We ran r²SCAN on AuY2Ge2 [#127] and found that its unscreened plasma energy of the conduction electrons is 3.70 eV, its minimum unscreened ħω_p over polarizations is 3.52 eV, its lowest plasmon frequency is 14.62 eV, its percentage of solar radiation absorbed by an opaque slab is 50 %, its daylight transmittance of a 10 nm film is 23 % and its bandwidth of hyperbolic dispersion is 0.00 eV.
When LaYIr2B2N2 [P4mm] is calculated with r²SCAN, the unscreened plasma energy of the conduction electrons is 2.96 eV, the minimum unscreened ħω_p over polarizations is 2.85 eV, the lowest plasmon frequency is 17.08 eV, the percentage of solar radiation absorbed by an opaque slab is 57 %, the daylight transmittance of a 10 nm film is 45 % and the bandwidth of hyperbolic dispersion is 0.00 eV.
We ran r²SCAN on TiHf4Sc [#5] and found that its unscreened plasma energy of the conduction electrons is 2.90 eV, its minimum unscreened ħω_p over polarizations is 2.50 eV, its lowest plasmon frequency is 7.69 eV, its percentage of solar radiation absorbed by an opaque slab is 43 %, its daylight transmittance of a 10 nm film is 18 % and its bandwidth of hyperbolic dispersion is 0.00 eV.
When Hf2SiP3 [#115] is calculated with r²SCAN, the unscreened plasma energy of the conduction electrons is 4.13 eV, the minimum unscreened ħω_p over polarizations is 1.92 eV, the lowest plasmon frequency is 20.06 eV, the percentage of solar radiation absorbed by an opaque slab is 49 %, the daylight transmittance of a 10 nm film is 25 % and the bandwidth of hyperbolic dispersion is 0.00 eV.
We ran r²SCAN on Ga4Cu3MgSr2 [#115] and found that its unscreened plasma energy of the conduction electrons is 5.52 eV, its minimum unscreened ħω_p over polarizations is 4.45 eV, its lowest plasmon frequency is 12.50 eV, its plasmonic FOM (−Re ε/Im ε) at 633 nm is 1.2, its percentage of solar radiation absorbed by an opaque slab is 28 % and its daylight transmittance of a 10 nm film is 39 %.
We ran r²SCAN on CaNi2P2 [I4/mmm] and found that its unscreened plasma energy of the conduction electrons is 4.69 eV, its minimum unscreened ħω_p over polarizations is 4.36 eV, its percentage of solar radiation absorbed by an opaque slab is 50 %, its daylight transmittance of a 10 nm film is 40 % and its mean imaginary dielectric constant ε₂ due to interband transitions at wavelengths of 800 to 2500 nm is 19.
We ran r²SCAN on PdNiGe2 [#31] and found that its unscreened plasma energy of the conduction electrons is 5.01 eV, its minimum unscreened ħω_p over polarizations is 4.50 eV, its lowest plasmon frequency is 18.10 eV, its percentage of solar radiation absorbed by an opaque slab is 42 %, its daylight transmittance of a 10 nm film is 20 % and its bandwidth of hyperbolic dispersion is 0.00 eV.
We ran r²SCAN on Ag2Au9Ge [P4/mmm] and found that its unscreened plasma energy of the conduction electrons is 5.78 eV, its minimum unscreened ħω_p over polarizations is 5.53 eV, its plasmonic FOM (−Re ε/Im ε) at 633 nm is 1.2, its percentage of solar radiation absorbed by an opaque slab is 25 %, its daylight transmittance of a 10 nm film is 37 % and its bandwidth of hyperbolic dispersion is 0.00 eV.
We ran r²SCAN on TaTi3Hf2N6 [#12] and found that its unscreened plasma energy of the conduction electrons is 7.07 eV, its minimum unscreened ħω_p over polarizations is 6.65 eV, its lowest plasmon frequency is 15.65 eV, its plasmonic FOM (−Re ε/Im ε) at 633 nm is 3.5, its percentage of solar radiation absorbed by an opaque slab is 19 % and its daylight transmittance of a 10 nm film is 57 %.
We ran r²SCAN on HfV4W [F-43m] and found that its unscreened plasma energy of the conduction electrons is 2.99 eV, its lowest plasmon frequency is 20.63 eV, its percentage of solar radiation absorbed by an opaque slab is 38 %, its daylight transmittance of a 10 nm film is 10 % and its mean imaginary dielectric constant ε₂ due to interband transitions at wavelengths of 800 to 2500 nm is 41.
When GaRhZr [#189] is calculated with r²SCAN, the unscreened plasma energy of the conduction electrons is 3.16 eV, the minimum unscreened ħω_p over polarizations is 2.38 eV, the lowest plasmon frequency is 16.98 eV, the percentage of solar radiation absorbed by an opaque slab is 47 %, the daylight transmittance of a 10 nm film is 16 % and the bandwidth of hyperbolic dispersion is 0.00 eV.
We ran r2SCAN+rVV10 on AuPd2Te4 [#12] and found that its unscreened plasma energy of the conduction electrons is 4.52 eV, its minimum unscreened ħω_p over polarizations is 4.10 eV, its lowest plasmon frequency is 16.64 eV, its plasmonic FOM (−Re ε/Im ε) at 633 nm is 0.86, its percentage of solar radiation absorbed by an opaque slab is 31 % and its daylight transmittance of a 10 nm film is 30 %.
When Sn2Rh3Mg [#65] is calculated with r²SCAN, the unscreened plasma energy of the conduction electrons is 4.93 eV, the minimum unscreened ħω_p over polarizations is 3.58 eV, the lowest plasmon frequency is 16.63 eV, the percentage of solar radiation absorbed by an opaque slab is 45 %, the daylight transmittance of a 10 nm film is 30 % and the bandwidth of hyperbolic dispersion is 0.00 eV.
We ran r²SCAN on Cu3MgSc4 [#47] and found that its unscreened plasma energy of the conduction electrons is 3.96 eV, its minimum unscreened ħω_p over polarizations is 3.67 eV, its lowest plasmon frequency is 12.65 eV, its plasmonic FOM (−Re ε/Im ε) at 633 nm is 0.16, its percentage of solar radiation absorbed by an opaque slab is 43 % and its daylight transmittance of a 10 nm film is 40 %.
When Ti3Tb2Si4 [#92] is calculated with r²SCAN, the unscreened plasma energy of the conduction electrons is 1.71 eV, the minimum unscreened ħω_p over polarizations is 1.31 eV, the lowest plasmon frequency is 16.96 eV, the percentage of solar radiation absorbed by an opaque slab is 50 %, the daylight transmittance of a 10 nm film is 27 % and the bandwidth of hyperbolic dispersion is 0.00 eV.
When HfMgSc [#129] is calculated with r²SCAN, the unscreened plasma energy of the conduction electrons is 3.21 eV, the minimum unscreened ħω_p over polarizations is 1.81 eV, the lowest plasmon frequency is 14.09 eV, the plasmonic FOM (−Re ε/Im ε) at 633 nm is 0.43, the percentage of solar radiation absorbed by an opaque slab is 36 % and the daylight transmittance of a 10 nm film is 26 %.